DFT results

compound	symmetry	case	functional	dominant Raman peak position (500–650 cm⁻¹ window) [1/cm]	absolute Raman efficiency of the dominant line in the 500–650 cm⁻¹ window [10⁻⁹ per cm and steradian]	Raman efficiency summed over all non-longitudinal modes between 500 and 650 cm⁻¹ [10⁻⁹ per cm and steradian]	integrated intensity of the strongest Raman peak between 500 and 650 cm⁻¹ relative to the whole spectrum [%]	frequency of the highest optical mode at q = 0 neglecting LO–TO splitting [1/cm]
KAl(CN₂)₂	No. 122	window: 500 650	r²SCAN	561	2.5	4.5	1	2161